DFT results

ωB97X-D3(BJ) run on gaseous SbO2⁺, triplet, cation of: antimony dioxide (remark: a ground state's spin is unsure) finished: Sb-O distance (center to ligand) = 1.911 Å, O-Sb-O angle = 94 degrees
B3LYP-D4/C-PCM run on first intermediate in the aqueous cleavage of the Sb-O bond of Sb(OH)2-OSb(OH)2 (a cluster model of the native oxide of a III-V compound of Sb) by F⁻, 3 further explicit waters, etchant at 1 mol/L, associative path; at this point: adduct finished: Sb-O distance (bond to the leaving group) = 2.007 Å, Sb-F distance (new bond) = 2.335 Å, angle between the new bond and the bond to the leaving group = 84 degrees
ωB97X-D3(BJ) run on gaseous SbOF2⁺, triplet, cation of: difluorooxoantimony (remark: a ground state's spin is unsure) finished: Sb-O distance = 2.467 Å, Sb-F distance (center to ligand) = 1.850 Å, F-Sb-F angle = 96 degrees, smallest F-Sb-O angle = 81 degrees, largest F-Sb-O angle = 82 degrees
ωB97X-D3(BJ) run on gaseous SbOCl⁺, doublet, cation of: chlorooxoantimony finished: Sb-O distance = 1.910 Å, Sb-Cl distance = 2.232 Å, Cl-Sb-O angle = 93 degrees
ωB97X-D3(BJ) run on gaseous SbOBr2⁺, singlet, rearranged, cation of: dibromooxoantimony finished: Sb-O distance = 1.976 Å, shortest Sb-Br distance = 2.385 Å
B3LYP-D4/C-PCM run on second intermediate in the aqueous cleavage of the Sb-O bond of Sb(OH)2-OSb(OH)2 (a cluster model of the native oxide of a III-V compound of Sb) by HF2⁻, 3 further explicit waters, etchant at 1 mol/L, associative path; at this point: adduct finished: Sb-O distance (bond to the leaving group) = 2.331 Å, Sb-F distance (new bond) = 2.086 Å, angle between the new bond and the bond to the leaving group = 164 degrees
ωB97X-D3(BJ) run on gaseous Sb(OH)2, name: dihydroxoantimony finished: Sb-O distance (center to ligand) = 1.960 Å, O-Sb-O angle = 97 degrees
ωB97X-D3(BJ) run on gaseous SbO2Br, name: bromodioxoantimony finished: Sb-O distance (center to ligand) = 1.785 Å, Sb-Br distance = 2.428 Å, Br-Sb-O angle = 112 degrees, O-Sb-O angle = 136 degrees
ωB97X-D3(BJ) run on gaseous SbOBr2, name: dibromooxoantimony finished: Sb-O distance = 1.933 Å, Sb-Br distance (center to ligand) = 2.467 Å, Br-Sb-Br angle = 97 degrees, smallest Br-Sb-O angle = 98 degrees, largest Br-Sb-O angle = 99 degrees
ωB97X-D3(BJ) run on gaseous SbOF, name: fluorooxoantimony finished: Sb-O distance = 1.780 Å, Sb-F distance = 1.916 Å, F-Sb-O angle = 103 degrees